Simulation summary

[DFT (r2SCAN)] Hf6CN5 (R-3), neutral C-on-N antisite (site 2 of 3), 48-atom cell: average nearest-neighbor outward relaxation at the defect site = -0.004 Å, greatest distance moved by any host atom = 0.028 Å
[r2SCAN+D3(BJ)] S₃SeTaW (Pm, monoclinic), neutral S vacancy (V_S) (site 2 of 6), simulation box of 24 atoms: average nearest-neighbor outward relaxation at the defect site = -0.103 Å, greatest distance moved by any host atom = 0.128 Å